Relaxed structures from a DFT study of Mn on Sb's site in BiSbTe3 (P2/m)

They can include metastable forms and reference structures, such as a clean host or a free molecule. Learned potentials proposed many of the starting structures, and made any amorphous part.

A periodic cell (Bi10MnSb9Te30, charge -2), relaxed in DD-RSH-CAM with forces of up to 0.14 eV/Å left:
50
Lattice="-7.5259 8.6777 0.0044 5.0161 4.3389 10.3884 2.5098 8.6777 -10.3928" pbc="T T T"
Sb 1.282 10.904 -8.446
Bi -2.561 13.073 -8.413
Te 0.114 13.045 -6.791
Te 0.089 8.662 -6.718
Te -3.844 15.209 -6.661
Te 3.723 10.862 -6.644
Te -1.194 6.526 -3.783
Te -1.201 15.161 -3.78
Te -5.092 13.054 -3.687
Te -1.068 10.845 -3.617
Te 2.332 8.825 -3.517
Te 2.324 12.837 -3.49
Sb 1.286 6.552 -2.053
Bi -2.466 8.713 -2.077
Bi 4.984 12.995 -2.079
Sb 1.26 15.1 -2.054
Bi -2.549 17.328 -2.068
Sb -6.276 10.857 -2.014
Bi -2.427 12.962 -2.042
Mn 1.233 10.809 -1.893
Te 0.053 8.814 -0.076
Te 3.703 10.851 -0.054
Te 0.084 12.857 -0.086
Te -0.015 4.302 0.001
Te -3.781 6.505 -0.011
Te 3.749 6.522 0
Te -3.774 10.844 -0.013
Te 3.773 15.188 -0.019
Te -0.009 17.377 -0.001
Sb -1.185 10.845 1.91
Sb 6.24 10.861 1.9
Bi 2.509 4.361 2.027
Sb -1.213 6.573 1.951
Bi -5.053 8.678 2.025
Bi 2.511 8.683 1.991
Bi 2.529 13.028 2.029
Sb -1.192 15.166 1.986
Te -2.411 8.634 3.645
Te 5.125 8.644 3.616
Te 1.204 6.518 3.725
Te 1.203 10.856 3.724
Te -2.401 13.028 3.652
Te 1.21 15.195 3.724
Te 3.793 6.508 6.609
Te -3.747 10.823 6.614
Te -0.096 8.658 6.711
Te -0.095 13.031 6.699
Bi 2.539 8.675 8.344
Sb -1.285 10.821 8.411
Te -2.5 13.012 10.379

A periodic cell (Bi10MnSb9Te30, charge -2, net moment 6 μB), relaxed in DD-RSH-CAM:
50
Lattice="-7.5259 8.6777 0.0044 5.0161 4.3389 10.3884 2.5098 8.6777 -10.3928" pbc="T T T"
Sb 1.28 10.889 -8.461
Bi -2.545 13.047 -8.411
Te 0.098 13.015 -6.767
Te 0.113 8.671 -6.728
Te 3.703 10.85 -6.662
Te -3.824 15.191 -6.663
Te -1.194 6.515 -3.772
Te -1.194 15.18 -3.757
Te -1.17 10.852 -3.689
Te -5.09 13.054 -3.675
Te 2.396 8.717 -3.61
Te 2.379 12.972 -3.586
Bi -2.479 8.704 -2.068
Bi 4.994 12.997 -2.064
Bi -2.531 17.33 -2.056
Sb 1.281 6.536 -2.041
Sb -6.28 10.838 -2.004
Bi -2.466 12.977 -2.038
Sb 1.259 15.129 -2.03
Mn 1.218 10.828 -1.917
Te 0.003 4.33 -0.013
Te -3.77 6.516 -0.014
Te 3.759 6.509 -0.009
Te 0.027 8.75 -0.034
Te -3.771 10.84 -0.017
Te 3.737 10.844 -0.025
Te 0.044 12.935 -0.045
Te 3.762 15.187 -0.024
Te -0.006 17.361 -0.016
Sb -1.202 10.847 1.923
Sb 6.298 10.876 1.927
Bi 2.51 4.354 2.015
Sb -1.242 6.523 1.976
Bi -5.037 8.694 2.025
Bi 2.506 8.679 1.996
Bi 2.524 13.024 2.029
Sb -1.218 15.197 1.995
Te -2.423 8.641 3.647
Te 5.121 8.654 3.637
Te -2.411 13.005 3.645
Te 1.206 6.502 3.722
Te 1.204 10.852 3.725
Te 1.21 15.198 3.721
Te 3.805 6.502 6.623
Te -3.723 10.834 6.632
Te -0.093 8.681 6.713
Te -0.095 13.04 6.706
Bi 2.529 8.67 8.345
Sb -1.279 10.822 8.414
Te -2.501 13.017 10.368

A periodic cell (Bi10MnSb9Te30, charge +4, net moment 2 μB), relaxed in DD-RSH-CAM with forces of up to 0.10 eV/Å left:
50
Lattice="-7.5259 8.6777 0.0044 5.0161 4.3389 10.3884 2.5098 8.6777 -10.3928" pbc="T T T"
Te 2.509 8.68 -10.36
Sb 1.271 10.862 -8.366
Bi -2.539 13.044 -8.377
Te 0.078 8.693 -6.652
Te 0.084 12.995 -6.676
Te 3.697 10.825 -6.592
Te -3.87 15.191 -6.589
Te -1.152 6.527 -3.82
Te -5.08 13.019 -3.766
Te -1.135 15.201 -3.798
Te 2.382 8.697 -3.657
Te -1.109 10.861 -3.715
Te 2.403 13.011 -3.615
Sb 1.28 6.488 -2.065
Bi -2.451 8.712 -2.095
Sb -6.271 10.806 -2.12
Bi -2.451 12.992 -2.1
Bi 5.007 12.994 -2.073
Bi -2.505 17.322 -2.091
Sb 1.296 15.18 -2.038
Mn 1.254 10.838 -1.844
Te 0.034 8.711 -0.055
Te 3.706 10.864 -0.053
Te 0.055 12.953 -0.061
Te -0.015 4.344 0.014
Te -3.766 6.491 -0.028
Te 3.737 6.509 0.016
Te -3.762 10.838 -0.011
Te 3.77 15.207 0.012
Te -0.009 17.375 0.032
Bi 2.492 4.358 2.03
Bi -5.064 8.684 2.041
Bi 2.508 8.661 2.044
Sb -1.249 10.83 2.004
Bi 2.49 13.003 2.041
Sb -1.249 6.489 2.079
Sb 6.284 10.888 2.05
Sb -1.237 15.204 2.051
Te 5.097 8.65 3.745
Te -2.429 8.664 3.709
Te -2.413 12.973 3.707
Te 1.209 6.496 3.791
Te 1.188 10.823 3.772
Te 1.173 15.189 3.757
Te 3.819 6.508 6.548
Te -3.745 10.849 6.575
Te -0.083 13.015 6.621
Te -0.069 8.719 6.653
Bi 2.548 8.685 8.317
Sb -1.257 10.82 8.338

A periodic cell (Bi10MnSb9Te30, charge +4, net moment 4 μB), relaxed in DD-RSH-CAM:
50
Lattice="-7.5259 8.6777 0.0044 5.0161 4.3389 10.3884 2.5098 8.6777 -10.3928" pbc="T T T"
Te 2.493 8.694 -10.341
Bi -2.527 13.043 -8.37
Sb 1.266 10.882 -8.335
Te 0.09 13.026 -6.656
Te 0.05 8.665 -6.604
Te 3.68 10.82 -6.582
Te -3.9 15.173 -6.609
Te -1.155 6.547 -3.85
Te -1.106 15.207 -3.804
Te 2.394 8.68 -3.655
Te -1.125 10.861 -3.719
Te -5.101 13.015 -3.747
Te 2.445 13.007 -3.667
Bi -2.456 8.691 -2.099
Sb -6.281 10.802 -2.097
Bi -2.465 12.984 -2.1
Bi 5.018 13.005 -2.101
Sb 1.317 15.123 -2.064
Bi -2.485 17.332 -2.095
Sb 1.25 6.5 -2.049
Mn 1.243 10.858 -1.898
Te 0.028 8.697 -0.055
Te 3.695 10.872 -0.084
Te 0.051 12.981 -0.066
Te -0.017 4.286 0.03
Te -3.772 6.499 -0.009
Te 3.725 6.503 0.008
Te -3.74 10.841 -0.001
Te 3.775 15.196 0.012
Te -0.007 17.389 0.052
Bi 2.501 4.355 2.038
Bi -5.067 8.692 2.041
Bi 2.481 8.656 2.034
Sb -1.216 10.845 1.992
Sb 6.254 10.877 2.047
Sb -1.242 6.509 2.053
Bi 2.494 12.993 2.062
Sb -1.243 15.231 2.076
Te 5.075 8.639 3.749
Te -2.411 8.68 3.689
Te -2.398 12.975 3.692
Te 1.2 6.502 3.77
Te 1.184 10.814 3.798
Te 1.171 15.176 3.765
Te 3.85 6.537 6.548
Te -3.707 10.854 6.582
Te -0.089 13.016 6.64
Te -0.059 8.721 6.655
Bi 2.552 8.678 8.307
Sb -1.247 10.811 8.352

A periodic cell (Bi10MnSb9Te30, charge -2, net moment 4 μB), relaxed in DD-RSH-CAM:
50
Lattice="-7.5259 8.6777 0.0044 5.0161 4.3389 10.3884 2.5098 8.6777 -10.3928" pbc="T T T"
Sb 1.277 10.871 -8.446
Bi -2.53 13.041 -8.39
Te 0.107 13.008 -6.76
Te 0.116 8.671 -6.724
Te 3.702 10.844 -6.657
Te -3.829 15.187 -6.652
Te -1.175 6.524 -3.753
Te -1.161 10.85 -3.676
Te -5.095 13.05 -3.67
Te -1.192 15.178 -3.747
Te 2.389 8.726 -3.599
Te 2.373 12.973 -3.588
Bi 4.983 12.99 -2.051
Sb 1.284 6.546 -2.014
Bi -2.479 8.703 -2.047
Sb -6.275 10.831 -2
Bi -2.484 12.98 -2.038
Sb 1.254 15.12 -2.005
Bi -2.541 17.329 -2.041
Mn 1.209 10.845 -1.916
Te 0.006 4.335 -0.003
Te -3.762 6.507 -0.004
Te 3.764 6.511 0.01
Te 0.034 8.74 -0.028
Te -3.765 10.84 -0.001
Te 3.734 10.842 -0.013
Te 0.048 12.94 -0.037
Te 3.765 15.183 -0.016
Te 0.001 17.357 0
Sb 6.295 10.877 1.943
Bi 2.509 4.35 2.022
Sb -1.246 6.516 1.964
Bi -5.032 8.685 2.028
Bi 2.514 8.678 2.025
Sb -1.224 10.85 1.965
Bi 2.519 13.018 2.027
Sb -1.218 15.201 1.995
Te 1.201 6.496 3.729
Te -2.416 8.645 3.659
Te 5.134 8.655 3.651
Te 1.204 10.852 3.743
Te -2.407 12.996 3.656
Te 1.207 15.192 3.722
Te 3.81 6.492 6.637
Te -3.718 10.831 6.646
Te -0.099 8.68 6.718
Te -0.095 13.041 6.717
Bi 2.523 8.67 8.345
Sb -1.277 10.816 8.413
Te -2.5 13.014 10.379
